First-principles data

monoclinic AgSrF₅ in No. 15 by DFT-r2SCAN -> calculated Eg^dir 0.42 eV
tetragonal MgKH₂F in No. 123 by DFT-r2SCAN -> hole effective mass in the ab plane 0.57 m0, mh* along c 2.1 m0
monoclinic InSbS₃ in No. 12 by r2SCAN+rVV10 -> mh* (∥ b) 0.45 m0, effective hole mass 9° away from the [101̄] direction 1.1 m0, hole effective mass at 27° from the normal to the ab plane 3.9 m0
orthorhombic GeV₂O₄F₂ in No. 62 by r2SCAN+U -> mean Bader basin volume V_Bader of Ge 7.9 Å³, mean Bader basin volume V_Bader of V 7.8 Å³, mean Bader basin volume V_Bader of O 13.5 Å³, mean Bader basin volume V_Bader of F 12.9 Å³
monoclinic Al₂Mo₃GeSi₃ in No. 5 by DFT-r2SCAN -> Mo 4d projected DOS at the Fermi level (states/eV per Mo atom) 1.25, Al 3p projected DOS at the Fermi level (states/eV per Al atom) 0.13, Ge 4s projected DOS at the Fermi level (states/eV per Ge atom) 0.019, Ge 4p projected DOS at the Fermi level (states/eV per Ge atom) 0.13, Si 3p projected DOS at the Fermi level (states/eV per Si atom) 0.098
KHg2InSe4 in I222 by r2SCAN+rVV10 -> E_f -0.7 eV atom⁻¹
orthorhombic WMg₃N₄ in No. 31 by DFT-r2SCAN -> bulk modulus B 130 GPa
rhombohedral Al₈YCa₃ in No. 160 by DFT-r2SCAN -> Y-site Vzz 0.31 ×10²¹ V/m², electric field gradient asymmetry η at the yttrium nucleus 0.00
Ba3Mg2Al7 in R-3m by DFT-r2SCAN -> σ_abs/V for a small spherical nanoparticle in water at λ = 400–700 nm 14 μm²/μm³, σ_abs/V for a small spherical nanoparticle in water at λ = 700–1350 nm 4.4 μm²/μm³
C10H5Ag2N3O4 in Cc by r2SCAN+rVV10 -> Ag–O nearest-neighbor distance 2.14 Å
rhombohedral DyCsS₂ in No. 166 by r2SCAN+rVV10 -> ratio of bulk to shear moduli (K/G) 1.65, vl 4.09 km s⁻¹, transverse speed of sound 2.37 km s⁻¹, average sound speed v_avg 2.63 km s⁻¹, Debye characteristic temperature 256 K, minimal lattice thermal conductivity (k_min) 0.53 W/(m K)
orthorhombic AuPt₂MgO₆ in No. 65 by DFT-r2SCAN -> imaginary part of the dielectric constant due to interband transitions at 0.5 eV 5.6, imaginary part of the dielectric constant due to interband transitions at 0.75 eV 1.0, imaginary part of the dielectric constant due to interband transitions at 1 eV 0.60, imaginary part of the dielectric constant due to interband transitions at 1.25 eV 0.60, imaginary part of the dielectric constant due to interband transitions at 1.5 eV 0.68, imaginary part of the dielectric constant due to interband transitions at 2 eV 0.62
tetragonal Hf₂RhN₂ in No. 139 by DFT-r2SCAN -> N-site Vzz 3.07 ×10²¹ V/m², electric field gradient asymmetry η at the nitrogen nucleus 0.00, modulus of the nitrogen nuclear quadrupole coupling e²Qq/h 1.52 MHz, max. NQR freq. (N) 1.14 MHz
cubic CuPtPdMn in No. 216 by DFT-r2SCAN -> average volume per atom 14 Å^3/atom
monoclinic Pd₃Ni₄Co₂ in No. 12 by DFT-r2SCAN -> elastic shear modulus 69.2 GPa, Young's modulus E 186 GPa, Poisson's ratio (μ) 0.34, crystal density 10.2 g/cm³, bulk modulus B 198 GPa, universal elastic anisotropy index 2.5
monoclinic RuHBr₄ in No. 15 by r2SCAN+rVV10 -> mh* (⊥ ab plane) 2.6 m0, m*h,a 12 m0
AgSbS3 in R-3 by r2SCAN+rVV10 -> normalized first moment of the occupied S 3p projected density of states about the VBM -2.52 eV
orthorhombic GaNiNa₂F₇ in No. 74 by r2SCAN+U -> density-of-states mass of conduction electrons 0.56 m0, NC (300 K) 1.1e+19 per cm³, spacing of the two lowest conduction bands in the spin channel of the CBM 0.22 eV, effective hole mass 5.0 m0, m*_DOS,h 8.9 m0, effective density of states at the valence band edge at room temperature 6.7e+20 per cm³
Ca2MnIr4Si3 in P-4m2 by DFT-r2SCAN -> N(EF) including spin-orbit coupling 0.35 per eV per atom, binding energy per atom relative to free atoms (SOC included) 5.57 eV atom⁻¹
monoclinic C₇H₉CuMo₃N₅O₁₀ in No. 11 by r2SCAN+rVV10 -> total magnetic moment per atom 0.0 μ_B/atom
tetragonal Pd₂SrGe₂ in No. 129 by DFT-r2SCAN -> E_f -0.7 eV atom⁻¹
orthorhombic IrNi₃Si₂ in No. 26 by DFT-r2SCAN -> bulk modulus B 239 GPa
La3YSb2 in Immm by r2SCAN+rVV10 -> second-order elastic constant C44 29.3 GPa, second-order elastic constant C55 26.1 GPa, second-order elastic constant C66 44.8 GPa
monoclinic AuK₂OH in No. 11 by DFT-r2SCAN -> energy offset between the first and second valence bands 0.00 eV